At the r2SCAN+rVV10 level, HgZn₂O₃ (Cmc2₁) shows a net moment of 0.00 μB/atom.
At the r2SCAN+rVV10 level, MgGaAt₅ (I4̄) shows a net moment of 0.00 μB/atom.
At the r2SCAN level, ZnIn₂GeN₄ (I4̄) shows a net moment of 0.00 μB/atom.
According to r2SCAN, Ni₃Pd₂Cu (P4/mmm) (remark: the magnetic order is undecided) has a net moment of 0.42 μB/atom.
According to r2SCAN, MnNiAs (P4/nmm) has a net moment of 0.00 μB/atom.
At the r2SCAN level, Li₅Fe₂N₄ (I222) shows a net moment of 0.00 μB/atom.
According to r2SCAN, SrTa₃O₄ (Amm2) has a net moment of 0.00 μB/atom.
At the r2SCAN+rVV10 level, MgGe2Se5 (P-1) shows a net moment of 0.00 μB/atom.
According to r2SCAN+rVV10, CuInAlTe₄ (C222₁) has a net moment of 0.00 μB/atom.
At the r2SCAN level, Mn₃TiN₃ (P4/nmm) shows a net moment of 0.20 μB/atom.
At the HSEsol level, BaS₃ (P4̄2₁m) shows a net moment of 0.00 μB/atom.
At the r2SCAN level, KMn₄IrAs₂ (P4/mmm) shows a net moment of 0.00 μB/atom.
At the r2SCAN+rVV10 level, MoSi₂As₄ (P6₃/mmc) shows a net moment of 0.00 μB/atom.
At the r2SCAN level, ScInN2 (Pna21) shows a net moment of 0.00 μB/atom.
At the r2SCAN level, BaGe₂ (P4₃32) shows a net moment of 0.00 μB/atom.
According to r2SCAN+rVV10, ZrW₂N₄ (C2/m) has a net moment of 0.00 μB/atom.
According to r2SCAN, BaZrNbSe₅ (P1̄) has a net moment of 0.00 μB/atom.
At the r2SCAN level, Ti3Mn3N (Fd-3m) shows a net moment of 0.16 μB/atom.
At the r2SCAN+rVV10 level, Li2HfTeO6 (Pnn2) shows a net moment of 0.00 μB/atom.
According to r2SCAN, Nb₂Cu₂B (P4/mbm) has a net moment of 0.00 μB/atom.
According to r2SCAN+U, Cu2(BO3)(NO3) (C2) has a net moment of 0.00 μB/atom.
At the r2SCAN+rVV10 level, MgZrTe₃ (P2/m) shows a net moment of 0.00 μB/atom.
According to r2SCAN, Sr₂FeH₆ (Fm3̄m) has a net moment of 0.00 μB/atom.
According to r2SCAN, BiAlO₃ (Cc) has a net moment of 0.00 μB/atom.